{"compound": "m-HfO2", "system": "Ru interstitial defect, charge +3, spin 1/2, about Ci symmetry, nucleus: Hf with 7 O at 2.03 to 2.22 Å, 3.83 Å from the atom with the most spin, mean of 2 alike", "method": "DD-PBE0 on HSE06 geometries", "remark": "hardly checked against measurements for such a metal; the isotropic part lacks core polarization", "¹⁷⁷Hf Fermi contact hyperfine interaction [MHz]": 7.39, "axial hyperfine constant b of hafnium-177 with A∥ = a + 2b [MHz]": 0.91}
{"compound": "GaN (P63mc) with Si on 1.39% of the N sites (6.1×10²⁰ cm⁻³)", "system": "periodic array of neutral dopants, at the undoped r2SCAN lattice, no spin-orbit coupling", "method": "r²SCAN", "remark": "not checked against measurements", "total moment μ_tot per dopant [μB]": 1, "local magnetic moment of Si [μB]": 0.18, "magnetic moment on the neighbours of Si [μB]": 0.15}
{"compound": "dissociation of adsorbed NHNH into 2 adsorbed NH on Ni(111)", "method": "r2SCAN+rVV10//rev-vdW-DF2", "remark": "not checked against measurements", "ΔE_r (each adsorbed species calculated separately) [eV]": -1.72}
{"compound": "non-crystalline In-Ga oxide of metal composition In:Ga = 1:1", "system": "O atom (bonded to 1 In and 2 Ga; 3.66 Å from the defect) at interstitial H (charge -1; as H on metal; nearest metals In at 1.8 Å, Ga at 2.3 Å, Ga at 2.9 Å, In at 3.0 Å and Ga at 3.2 Å)", "method": "LAK on r2SCAN geometries", "remark": "such values missed their lab check; a learned potential made the glass; usually not the lowest form at this charge", "C_Q(¹⁷O) [MHz]": 4.88}
{"compound": "amorphous In-Ga-Zn oxide (In:Ga:Zn = 10:1:1)", "system": "O atom (bonded to 3 In and 1 Zn at 2.06 to 2.22 Å), defect-free, quenched sample 4", "method": "r2SCAN with semicore states", "remark": "such values missed their lab check; a learned potential made the glass", "C_Q(¹⁷O) [MHz]": -2.26}
{"compound": "α-cristobalite SiO2(101) slab with single (Q3) silanols at a coverage of 4.9 nm⁻²", "system": "C atom (in C2H5Cl3Mo; bonded to 3 H and C) of the adsorbed product of the step O-MoCl4* + BEt3 → O-MoEtCl3* + BEt2Cl (earlier: MoCl5 binds at O-H and loses Cl as HCl), 0.61 nm⁻² coverage", "method": "r2SCAN on r2SCAN+rVV10 geometries", "remark": "the product may have lower forms", "C Bader charge (ground state) [e]": 0.03, "Bader charge of C with the core hole (hole charge included) [e]": -1.13, "extra electrons in the adsorbate's Bader volumes with the core hole relative to the ground state (overestimate of charge transfer)": 0.10}
{"compound": "Mo–Re pair (neutral atoms, isolated)", "system": "lowest electronic state found, head-on collision, vs. center-of-mass energy", "method": "scalar-relativistic ωB97M-V", "remark": "not checked against measurements", "closest-approach distance at 300 eV [Å]": 0.941, "closest-approach distance at 1000 eV [Å]": 0.714, "closest-approach distance at 3000 eV [Å]": 0.525}
{"compound": "CuAu-type MgIn", "system": "single-crystalline, (111) top surface, I ∥ [1-10], specularity parameter p = 0 at all surfaces", "method": "r2SCAN + a Boltzmann size-effect model", "remark": "not checked against measurements; its bulk resistivity comes from a calculation that missed its lab check", "film resistivity ρ at t = 5 nm, T = 295 K [μΩ-cm]": 17.8, "film resistivity ρ at t = 10 nm, T = 295 K [μΩ-cm]": 11.3, "film resistivity ρ at t = 20 nm, T = 295 K [μΩ-cm]": 7.99}